Simulation summary

amorphous Ge22As13Se55S10 by r2SCAN+rVV10 (remark: a learned potential made the glass) -> density 3.999 g/cm3, elastic modulus 14.6 GPa, mean number of nearest neighbours 2.57, mean bond distance 2.373 Å, formation energy relative to the pure elements -0.159 eV per atom
a-Al₃₆.₇Mg₄.₁O₅₉.₂ by r2SCAN (remark: a learned potential made the glass) -> static dielectric constant 8.88
amorphous antimony-selenium (12 at.% Sb and 88 at.% Se) by r2SCAN+rVV10 (remark: a learned potential made the glass) -> density 4.498 g/cm3, elastic modulus 12.0 GPa, mean bond distance 2.460 Å, formation energy relative to the pure elements 0.0257 eV per atom
a-Si₂₄.₉B₈.₁Al₂.₁O₆₅ by r2SCAN with HSE06's shift (remark: a learned potential made the glass) -> computed E_Tauc 7.93 eV, index of refraction (n) for 633 nm light 1.467
amorphous Zn77Ge23 oxide by r2SCAN with HSE06's shift (remark: a learned potential made the glass) -> index of refraction (n) for 633 nm light 1.955
a-Ti₂₆.₉Ta₅.₅O₆₇.₆ by r2SCAN+rVV10 (remark: a learned potential made the glass) -> density 4.843 g/cm3, elastic modulus 109 GPa, mean number of nearest neighbours around a cation 5.75, mean bond distance 1.951 Å, formation energy relative to the pure elements -3.23 eV per atom
amorphous Sb29Ge23S24Se24 by r2SCAN with HSE06's shift (remark: a learned potential made the glass) -> index of refraction (n) for 1550 nm light 3.470
cobalt-iron-tantalum-phosphorus metallic glass (34 at.% Co, 23 at.% Fe, 18 at.% Ta and 25 at.% P) by r2SCAN (remark: a learned potential made the glass) -> density 9.858 g/cm3, mean number of nearest neighbours 11.7, mean bond distance 2.574 Å, formation energy relative to the pure elements -0.267 eV per atom
amorphous Hf86Al14 oxide by r2SCAN (remark: a learned potential made the glass) -> static dielectric constant 17.5
a-Si₃₁P₂O₆₇ by r2SCAN with HSE06's shift (remark: a learned potential made the glass) -> computed E_Tauc 7.62 eV, index of refraction (n) for 633 nm light 1.467
a-Si₂₃.₃Ca₁₅.₈La₄.₈O₂₉.₂N₂₆.₉ by r2SCAN+rVV10 (remark: a learned potential made the glass) -> density 3.411 g/cm3, elastic modulus 104 GPa, mean number of nearest neighbours around a cation 5.00, mean bond distance 2.143 Å, formation energy relative to the pure elements -2.31 eV per atom
amorphous arsenic-antimony-tellurium-selenium (18 at.% As, 13 at.% Sb, 56.6 at.% Te and 12.4 at.% Se) by r2SCAN+D3 (remark: a learned potential made the glass) -> computed gap without tail states 0.97 eV
a-Ta₁₉.₄Si₇.₄La₄O₆₉.₂ by r2SCAN with HSE06's shift (remark: a learned potential made the glass) -> computed E_Tauc 4.87 eV, index of refraction (n) for 633 nm light 1.964
a-Zr₁₂.₉Hf₁₂.₂La₉.₈O₆₅ by r2SCAN+rVV10 (remark: a learned potential made the glass) -> density 6.998 g/cm3, elastic modulus 125 GPa, mean number of nearest neighbours around a cation 6.55, mean bond distance 2.235 Å, formation energy relative to the pure elements -3.73 eV per atom
amorphous In72Ga12Sn9Zn7 oxide by r2SCAN with HSE06's shift (remark: a learned potential made the glass) -> index of refraction (n) for 633 nm light 2.105
a-Si₂₄.₁Ba₁₇.₅Mg₂.₂O₃₂.₆N₂₃.₆ by r2SCAN+rVV10 (remark: a learned potential made the glass) -> density 4.247 g/cm3, elastic modulus 80.1 GPa, mean number of nearest neighbours around a cation 5.30, mean bond distance 2.328 Å, formation energy relative to the pure elements -2.31 eV per atom